Relaxed structures from a DFT study of Co on Pt's site at the 1/2⟨110⟩ 60° dislocation in Pt (Fm-3m)

They can include metastable forms and reference structures, such as a clean host or a free molecule. Learned potentials proposed many of the starting structures, and made any amorphous part.

The defect in the dipole's cell (CoPt629, net moment 4 μB), relaxed in PBEsol with the first 417 atoms held:
630
Lattice="42.2779 0 -0.6929 1.1936 27.1104 0.6847 0 0 8.3149" pbc="T T T"
Pt 19.886 1.14 -0.294
Pt 40.86 10.074 -0.264
Pt 42.398 12.442 -0.335
Pt 14.929 1.365 -0.198
Pt 28.166 5.28 -0.194
Pt 23.306 5.441 -0.23
Pt 25.012 7.633 -0.173
Pt 39.349 7.726 -0.17
Pt 36.134 9.88 -0.16
Pt 41.211 3.319 -0.053
Pt 37.839 5.403 -0.083
Pt 29.799 7.508 -0.136
Pt 34.577 7.553 -0.115
Pt 31.403 9.778 -0.118
Pt 26.667 9.852 -0.117
Pt 23.578 12.271 -0.046
Pt 20.491 14.74 0.061
Pt 22.11 16.962 0.119
Pt 6.497 8.136 0.16
Pt 19.104 19.406 0.208
Pt 20.867 21.591 0.25
Pt 3.283 10.302 0.276
Pt 22.611 23.738 0.27
Pt 1.832 7.935 0.397
Pt 19.376 26.111 0.375
Pt 3.902 3.552 0.641
Pt 0.425 5.613 0.55
Pt 2.385 1.282 0.67
Pt 5.384 5.79 0.67
Pt 7.409 1.505 0.841
Pt 22.359 1.022 1.047
Pt 17.409 1.259 1.143
Pt 24.053 3.176 1.091
Pt 12.444 1.446 1.191
Pt 19.124 3.394 1.151
Pt 9.064 3.68 1.159
Pt 30.59 5.237 1.244
Pt 25.738 5.352 1.16
Pt 20.866 5.542 1.173
Pt 15.929 5.752 1.247
Pt 27.405 7.556 1.227
Pt 22.625 7.728 1.214
Pt 41.734 7.829 1.162
Pt 38.498 9.97 1.181
Pt 14.135 3.605 1.255
Pt 35.419 5.313 1.308
Pt 40.266 5.507 1.277
Pt 10.762 5.854 1.346
Pt 32.19 7.507 1.269
Pt 36.963 7.631 1.253
Pt 17.899 7.949 1.26
Pt 13.284 8.148 1.343
Pt 29.034 9.793 1.27
Pt 33.769 9.811 1.255
Pt 24.306 9.941 1.27
Pt 19.616 10.17 1.302
Pt 25.925 12.167 1.324
Pt 42.171 1.156 1.377
Pt 8.763 8.133 1.436
Pt 14.958 10.408 1.369
Pt 21.236 12.392 1.36
Pt 16.558 12.638 1.411
Pt 22.828 14.614 1.423
Pt 2.049 26.11 1.411
Pt 7.009 26.345 1.436
Pt 10.299 10.499 1.458
Pt 11.866 12.784 1.473
Pt 18.149 14.861 1.467
Pt 13.451 15.044 1.499
Pt 8.742 15.061 1.545
Pt 19.773 17.083 1.526
Pt 15.062 17.283 1.539
Pt 10.327 17.362 1.539
Pt 7.154 19.589 1.536
Pt 3.893 21.74 1.505
Pt 8.726 21.892 1.52
Pt 5.439 24.047 1.453
Pt 5.625 10.413 1.583
Pt 7.17 12.741 1.56
Pt 4.032 14.919 1.631
Pt 5.595 17.263 1.58
Pt 21.477 19.298 1.577
Pt 2.381 19.417 1.591
Pt 16.719 19.502 1.596
Pt 11.931 19.631 1.558
Pt 13.566 21.857 1.617
Pt 10.327 24.161 1.561
Pt 4.186 8.041 1.68
Pt 0.937 10.184 1.742
Pt 2.468 12.557 1.679
Pt 18.426 21.693 1.653
Pt 20.14 23.853 1.695
Pt 15.229 24.049 1.711
Pt 21.849 25.993 1.715
Pt 11.971 26.372 1.709
Pt 16.908 26.219 1.792
Pt 2.878 5.714 1.933
Pt 1.406 3.435 2.005
Pt 4.893 1.414 2.082
Pt 6.46 3.672 2.175
Pt 42.398 12.442 2.437
Pt 19.886 1.14 2.478
Pt 9.943 1.492 2.474
Pt 21.594 3.28 2.498
Pt 23.306 5.441 2.541
Pt 40.859 10.074 2.507
Pt 14.929 1.365 2.573
Pt 16.637 3.508 2.587
Pt 28.166 5.28 2.577
Pt 18.411 5.65 2.59
Pt 8.079 5.824 2.644
Pt 29.799 7.508 2.636
Pt 25.012 7.633 2.599
Pt 39.349 7.726 2.602
Pt 20.252 7.835 2.617
Pt 36.134 9.88 2.612
Pt 41.211 3.319 2.719
Pt 11.615 3.668 2.662
Pt 37.839 5.403 2.688
Pt 13.394 5.828 2.683
Pt 34.577 7.553 2.657
Pt 15.576 8.061 2.684
Pt 31.403 9.778 2.654
Pt 26.667 9.852 2.654
Pt 21.955 10.049 2.667
Pt 17.285 10.295 2.717
Pt 23.578 12.271 2.726
Pt 11.017 8.177 2.773
Pt 12.629 10.482 2.798
Pt 18.898 12.518 2.77
Pt 14.214 12.732 2.826
Pt 20.491 14.74 2.833
Pt 2.986 23.939 2.84
Pt 4.534 26.236 2.789
Pt 6.497 8.136 2.932
Pt 7.97 10.47 2.898
Pt 9.519 12.784 2.899
Pt 15.803 14.967 2.87
Pt 11.096 15.078 2.904
Pt 22.11 16.962 2.891
Pt 17.423 17.193 2.923
Pt 7.96 17.331 2.938
Pt 12.695 17.344 2.923
Pt 4.767 19.512 2.939
Pt 9.541 19.634 2.925
Pt 6.312 21.83 2.886
Pt 11.142 21.902 2.95
Pt 7.883 24.131 2.87
Pt 9.486 26.403 2.935
Pt 3.283 10.302 3.048
Pt 4.817 12.664 3.001
Pt 6.387 15.004 2.968
Pt 3.231 17.173 3.01
Pt 19.104 19.406 2.98
Pt 14.325 19.58 2.967
Pt 20.867 21.591 3.021
Pt 15.994 21.783 3.035
Pt 22.611 23.738 3.042
Pt 12.779 24.121 3.044
Pt 1.679 14.814 3.077
Pt 17.681 23.958 3.103
Pt 19.376 26.111 3.147
Pt 1.832 7.935 3.169
Pt 14.443 26.308 3.173
Pt 0.425 5.613 3.322
Pt 2.385 1.282 3.441
Pt 3.902 3.552 3.412
Pt 5.385 5.79 3.442
Pt 7.409 1.505 3.613
Pt 22.359 1.022 3.818
Pt 17.409 1.259 3.915
Pt 24.053 3.176 3.863
Pt 19.124 3.394 3.923
Pt 9.064 3.68 3.931
Pt 25.738 5.352 3.931
Pt 20.866 5.543 3.944
Pt 41.734 7.829 3.933
Pt 12.444 1.446 3.963
Pt 14.135 3.605 4.027
Pt 30.59 5.237 4.016
Pt 40.266 5.507 4.048
Pt 15.929 5.752 4.018
Pt 32.19 7.507 4.04
Pt 27.405 7.556 3.998
Pt 36.963 7.631 4.025
Pt 22.625 7.728 3.986
Pt 17.9 7.949 4.032
Pt 29.034 9.793 4.042
Pt 33.769 9.811 4.026
Pt 24.306 9.941 4.042
Pt 38.498 9.97 3.953
Pt 42.171 1.156 4.149
Pt 35.419 5.313 4.079
Pt 10.763 5.854 4.118
Pt 13.284 8.148 4.114
Pt 19.616 10.17 4.074
Pt 14.958 10.408 4.14
Pt 25.925 12.167 4.095
Pt 21.236 12.392 4.132
Pt 8.763 8.133 4.208
Pt 10.299 10.499 4.23
Pt 16.558 12.638 4.183
Pt 11.866 12.784 4.245
Pt 22.828 14.614 4.195
Pt 18.149 14.861 4.239
Pt 5.439 24.047 4.225
Pt 2.049 26.11 4.182
Pt 7.009 26.345 4.208
Pt 7.17 12.741 4.331
Pt 13.451 15.044 4.271
Pt 8.742 15.061 4.316
Pt 19.773 17.083 4.298
Pt 15.062 17.283 4.311
Pt 10.327 17.362 4.311
Pt 21.477 19.298 4.349
Pt 7.153 19.589 4.308
Pt 11.931 19.631 4.33
Pt 3.893 21.74 4.277
Pt 8.726 21.892 4.292
Pt 10.327 24.161 4.332
Pt 5.625 10.413 4.355
Pt 2.468 12.557 4.45
Pt 4.032 14.919 4.403
Pt 5.595 17.263 4.352
Pt 2.381 19.417 4.362
Pt 16.719 19.502 4.367
Pt 18.426 21.693 4.425
Pt 13.566 21.857 4.389
Pt 4.186 8.041 4.452
Pt 0.937 10.184 4.514
Pt 20.14 23.853 4.467
Pt 15.229 24.049 4.482
Pt 21.849 25.992 4.487
Pt 11.971 26.372 4.48
Pt 16.908 26.219 4.564
Pt 2.878 5.714 4.705
Pt 1.406 3.435 4.777
Pt 4.894 1.414 4.854
Pt 6.46 3.672 4.947
Pt 19.886 1.14 5.25
Pt 9.943 1.492 5.246
Pt 42.398 12.442 5.208
Pt 14.929 1.365 5.345
Pt 21.594 3.28 5.27
Pt 28.166 5.28 5.349
Pt 23.306 5.441 5.313
Pt 40.859 10.074 5.279
Pt 16.638 3.508 5.359
Pt 11.615 3.668 5.433
Pt 18.412 5.65 5.362
Pt 8.079 5.824 5.416
Pt 29.799 7.508 5.408
Pt 25.012 7.633 5.37
Pt 34.577 7.553 5.428
Pt 39.349 7.726 5.373
Pt 20.252 7.835 5.389
Pt 31.403 9.778 5.425
Pt 26.667 9.852 5.426
Pt 36.134 9.88 5.384
Pt 21.955 10.049 5.439
Pt 41.211 3.319 5.491
Pt 37.839 5.403 5.46
Pt 13.394 5.828 5.455
Pt 15.576 8.061 5.456
Pt 11.017 8.177 5.545
Pt 17.285 10.295 5.489
Pt 23.578 12.271 5.498
Pt 18.898 12.518 5.542
Pt 12.629 10.482 5.569
Pt 14.214 12.732 5.597
Pt 20.491 14.74 5.604
Pt 15.803 14.967 5.641
Pt 2.986 23.939 5.612
Pt 7.883 24.131 5.642
Pt 4.534 26.236 5.56
Pt 6.497 8.136 5.703
Pt 7.97 10.47 5.67
Pt 9.519 12.784 5.67
Pt 6.387 15.004 5.739
Pt 11.096 15.078 5.675
Pt 22.11 16.962 5.663
Pt 17.423 17.193 5.695
Pt 7.96 17.331 5.71
Pt 12.695 17.344 5.695
Pt 4.767 19.512 5.711
Pt 9.541 19.634 5.697
Pt 14.325 19.58 5.739
Pt 6.312 21.83 5.658
Pt 11.142 21.902 5.722
Pt 9.486 26.403 5.706
Pt 3.283 10.302 5.819
Pt 4.817 12.664 5.772
Pt 1.679 14.814 5.848
Pt 3.231 17.173 5.782
Pt 19.104 19.406 5.751
Pt 20.867 21.591 5.793
Pt 15.994 21.783 5.807
Pt 22.61 23.738 5.813
Pt 12.779 24.121 5.815
Pt 1.832 7.935 5.94
Pt 17.68 23.958 5.875
Pt 19.376 26.111 5.919
Pt 14.443 26.308 5.944
Pt 0.425 5.613 6.093
Pt 2.385 1.282 6.213
Pt 3.902 3.552 6.184
Pt 5.385 5.79 6.213
Pt 7.409 1.505 6.384
Pt 22.359 1.022 6.59
Pt 24.053 3.176 6.634
Pt 17.409 1.259 6.687
Pt 12.444 1.446 6.735
Pt 19.124 3.394 6.695
Pt 9.064 3.68 6.702
Pt 25.738 5.352 6.703
Pt 20.866 5.543 6.716
Pt 41.734 7.829 6.705
Pt 38.498 9.97 6.725
Pt 14.135 3.605 6.798
Pt 30.59 5.237 6.788
Pt 40.266 5.507 6.82
Pt 15.929 5.752 6.79
Pt 32.19 7.507 6.812
Pt 27.405 7.556 6.77
Pt 36.963 7.631 6.797
Pt 22.625 7.728 6.758
Pt 17.9 7.949 6.803
Pt 29.034 9.793 6.814
Pt 33.769 9.811 6.798
Pt 24.306 9.941 6.814
Pt 19.616 10.17 6.846
Pt 42.171 1.156 6.921
Pt 35.419 5.313 6.851
Pt 10.762 5.854 6.889
Pt 13.284 8.148 6.886
Pt 14.958 10.408 6.912
Pt 25.925 12.167 6.867
Pt 21.236 12.392 6.904
Pt 8.763 8.133 6.98
Pt 10.299 10.499 7.002
Pt 16.558 12.638 6.954
Pt 11.866 12.784 7.017
Pt 22.828 14.614 6.966
Pt 18.149 14.861 7.011
Pt 13.451 15.044 7.042
Pt 3.893 21.74 7.048
Pt 5.439 24.047 6.996
Pt 2.049 26.11 6.954
Pt 7.009 26.345 6.979
Pt 5.625 10.413 7.126
Pt 7.17 12.741 7.103
Pt 8.742 15.061 7.088
Pt 19.773 17.083 7.07
Pt 5.595 17.263 7.123
Pt 15.062 17.283 7.083
Pt 10.327 17.362 7.083
Pt 21.477 19.298 7.12
Pt 2.381 19.417 7.134
Pt 16.719 19.502 7.139
Pt 7.153 19.589 7.08
Pt 11.931 19.631 7.101
Pt 8.726 21.892 7.063
Pt 10.327 24.161 7.104
Pt 4.186 8.041 7.224
Pt 2.468 12.557 7.222
Pt 4.032 14.919 7.174
Pt 18.426 21.693 7.196
Pt 13.566 21.857 7.16
Pt 20.14 23.853 7.239
Pt 0.937 10.184 7.286
Pt 15.229 24.049 7.254
Pt 21.849 25.992 7.259
Pt 16.908 26.219 7.336
Pt 11.971 26.372 7.252
Pt 1.406 3.435 7.549
Pt 2.878 5.714 7.477
Pt 4.893 1.414 7.625
Pt 6.46 3.672 7.718
Pt 9.943 1.492 8.018
Pt 21.594 3.28 8.042
Pt 16.637 3.508 8.131
Pt 18.411 5.65 8.134
Pt 11.615 3.668 8.205
Pt 8.079 5.824 8.187
Pt 13.393 5.828 8.227
Pt 20.252 7.835 8.16
Pt 15.576 8.061 8.227
Pt 21.955 10.049 8.211
Pt 11.017 8.177 8.317
Pt 17.285 10.295 8.261
Pt 12.629 10.482 8.341
Pt 18.898 12.518 8.314
Pt 4.533 26.236 8.332
Pt 7.97 10.47 8.442
Pt 14.214 12.732 8.369
Pt 9.519 12.784 8.442
Pt 15.803 14.967 8.413
Pt 11.096 15.078 8.447
Pt 6.312 21.83 8.429
Pt 2.986 23.939 8.384
Pt 7.883 24.131 8.414
Pt 4.817 12.664 8.544
Pt 6.387 15.004 8.511
Pt 17.423 17.193 8.467
Pt 7.96 17.331 8.482
Pt 12.695 17.344 8.467
Pt 4.767 19.512 8.483
Pt 9.541 19.634 8.468
Pt 14.325 19.58 8.511
Pt 11.142 21.902 8.493
Pt 9.485 26.403 8.478
Pt 1.679 14.814 8.62
Pt 3.231 17.173 8.554
Pt 15.994 21.783 8.578
Pt 17.68 23.958 8.647
Pt 12.779 24.121 8.587
Pt 14.443 26.308 8.716
Pt 24.829 0.911 -0.366
Pt 29.762 0.759 -0.283
Pt 26.505 3.082 -0.284
Pt 39.259 14.587 -0.257
Pt 37.695 12.225 -0.21
Pt 31.401 2.981 -0.148
Pt 33.005 5.25 -0.101
Pt 28.278 12.092 -0.077
Pt 32.987 12.087 -0.124
Pt 29.864 14.353 -0.052
Pt 34.556 14.415 -0.138
Pt 34.718 0.801 -0.038
Pt 39.683 1.028 0.009
Pt 36.293 3.097 -0.037
Pt 25.169 14.496 0.011
Pt 31.434 16.656 -0.035
Pt 32.963 19.109 -0.024
Pt 26.769 16.727 0.054
Pt 28.438 18.988 0.085
Pt 31.046 21.277 0.085
Pt 23.827 19.185 0.163
Pt 25.808 21.383 0.175
Pt 27.609 23.521 0.171
Pt 29.301 25.675 0.244
Pt 32.682 23.434 0.264
Pt 24.328 25.873 0.278
Pt 34.309 25.64 0.539
Pt 36.289 21.359 0.637
Pt 37.798 23.59 0.735
Pt 39.336 25.855 0.738
Pt 42.793 23.822 0.776
Pt 41.294 21.53 0.855
Pt 27.295 0.817 1.03
Pt 39.893 19.209 1.017
Pt 40.048 12.33 1.115
Pt 41.607 14.702 1.062
Pt 38.443 16.838 1.148
Pt 32.239 0.745 1.236
Pt 28.951 3.015 1.152
Pt 35.34 12.141 1.224
Pt 36.908 14.479 1.193
Pt 33.847 3.013 1.311
Pt 30.634 12.063 1.289
Pt 32.211 14.368 1.293
Pt 33.754 16.692 1.293
Pt 35.23 19.008 1.265
Pt 37.201 0.909 1.393
Pt 38.748 3.203 1.351
Pt 27.515 14.403 1.367
Pt 29.1 16.653 1.396
Pt 30.706 18.961 1.424
Pt 24.441 16.839 1.476
Pt 26.149 19.075 1.512
Pt 28.343 21.304 1.517
Pt 33.659 21.312 1.528
Pt 30.134 23.451 1.549
Pt 23.319 21.484 1.603
Pt 25.099 23.624 1.606
Pt 26.812 25.761 1.626
Pt 0.868 17.071 1.684
Pt 31.793 25.64 1.733
Pt 35.258 23.485 1.951
Pt 36.833 25.737 2.075
Pt 41.838 25.983 2.12
Pt 38.835 21.43 2.219
Pt 40.318 23.704 2.171
Pt 42.272 19.316 2.332
Pt 24.829 0.911 2.405
Pt 29.759 0.768 2.489
Pt 26.504 3.083 2.487
Pt 39.259 14.586 2.515
Pt 40.79 16.961 2.45
Pt 37.543 19.096 2.515
Pt 31.403 2.984 2.624
Pt 32.986 12.084 2.647
Pt 37.695 12.224 2.562
Pt 34.557 14.404 2.634
Pt 36.098 16.733 2.613
Pt 34.724 0.806 2.733
Pt 36.295 3.098 2.734
Pt 33.005 5.251 2.671
Pt 28.279 12.093 2.694
Pt 29.864 14.355 2.719
Pt 31.431 16.647 2.737
Pt 39.688 1.032 2.78
Pt 25.169 14.496 2.782
Pt 26.769 16.727 2.825
Pt 32.961 19.024 2.765
Pt 28.438 18.986 2.856
Pt 23.827 19.184 2.935
Pt 31.019 21.28 2.865
Pt 1.463 21.637 2.912
Pt 27.61 23.52 2.947
Pt 25.802 21.383 2.95
Pt 29.303 25.673 3.019
Pt 32.7 23.443 3.057
Pt 24.329 25.873 3.05
Pt 34.32 25.654 3.31
Pt 36.328 21.365 3.42
Pt 37.831 23.599 3.509
Pt 42.799 23.823 3.549
Pt 39.352 25.863 3.509
Pt 41.304 21.531 3.628
Pt 27.295 0.819 3.802
Pt 41.607 14.703 3.834
Pt 39.892 19.211 3.791
Pt 28.952 3.016 3.924
Pt 40.048 12.33 3.887
Pt 38.442 16.842 3.92
Pt 32.246 0.749 4.008
Pt 35.34 12.139 3.998
Pt 36.908 14.48 3.964
Pt 35.231 19.018 4.039
Pt 33.849 3.016 4.083
Pt 38.751 3.205 4.123
Pt 30.634 12.063 4.061
Pt 27.515 14.403 4.139
Pt 32.211 14.363 4.066
Pt 33.757 16.683 4.07
Pt 37.209 0.913 4.166
Pt 29.099 16.654 4.169
Pt 24.441 16.838 4.248
Pt 30.7 18.964 4.198
Pt 26.149 19.075 4.284
Pt 28.376 21.308 4.287
Pt 30.16 23.452 4.329
Pt 33.735 21.329 4.421
Pt 23.326 21.485 4.377
Pt 25.104 23.625 4.38
Pt 26.815 25.762 4.397
Pt 0.868 17.071 4.455
Pt 31.805 25.644 4.499
Pt 35.294 23.515 4.718
Pt 36.852 25.747 4.848
Pt 40.318 23.703 4.946
Pt 41.839 25.983 4.893
Pt 38.834 21.431 4.994
Pt 42.27 19.317 5.105
Pt 24.83 0.911 5.177
Pt 40.791 16.961 5.221
Pt 29.766 0.761 5.261
Pt 26.505 3.083 5.259
Pt 37.695 12.225 5.334
Pt 39.258 14.588 5.286
Pt 37.533 19.11 5.295
Pt 31.403 2.983 5.395
Pt 33.005 5.251 5.442
Pt 32.987 12.085 5.42
Pt 34.556 14.411 5.407
Pt 36.098 16.738 5.385
Pt 34.727 0.808 5.506
Pt 36.296 3.099 5.506
Pt 28.278 12.093 5.466
Pt 29.864 14.354 5.491
Pt 31.431 16.648 5.509
Pt 32.955 19.039 5.542
Pt 39.686 1.029 5.553
Pt 25.169 14.496 5.554
Pt 26.768 16.727 5.597
Pt 28.436 18.988 5.626
Pt 31.114 21.279 5.641
Pt 23.829 19.185 5.706
Pt 25.826 21.385 5.72
Pt 1.464 21.637 5.685
Pt 27.621 23.523 5.716
Pt 32.735 23.437 5.849
Pt 29.308 25.677 5.787
Pt 24.329 25.873 5.822
Pt 34.327 25.659 6.085
Pt 36.246 21.366 6.193
Pt 37.794 23.582 6.287
Pt 42.793 23.821 6.322
Pt 39.339 25.854 6.283
Pt 41.293 21.531 6.401
Pt 27.296 0.819 6.573
Pt 41.607 14.703 6.606
Pt 39.89 19.211 6.561
Pt 28.953 3.014 6.695
Pt 40.048 12.33 6.659
Pt 36.908 14.483 6.736
Pt 38.443 16.842 6.689
Pt 32.243 0.745 6.781
Pt 30.634 12.063 6.832
Pt 35.339 12.144 6.769
Pt 32.211 14.369 6.839
Pt 33.755 16.705 6.845
Pt 35.22 19.04 6.819
Pt 37.203 0.91 6.937
Pt 33.848 3.014 6.855
Pt 38.748 3.203 6.895
Pt 27.515 14.403 6.91
Pt 29.1 16.654 6.941
Pt 24.441 16.838 7.02
Pt 30.697 18.962 6.969
Pt 26.149 19.074 7.056
Pt 28.385 21.307 7.057
Co 33.638 21.324 7.109
Pt 23.327 21.485 7.146
Pt 30.145 23.451 7.089
Pt 25.104 23.625 7.149
Pt 0.868 17.071 7.227
Pt 26.814 25.763 7.168
Pt 31.8 25.635 7.27
Pt 35.205 23.452 7.491
Pt 36.826 25.734 7.619
Pt 40.305 23.701 7.715
Pt 41.833 25.981 7.664
Pt 38.814 21.43 7.761
Pt 42.27 19.317 7.876
Pt 40.79 16.961 7.993
Pt 37.539 19.096 8.058
Pt 36.099 16.736 8.154
Pt 1.46 21.637 8.455
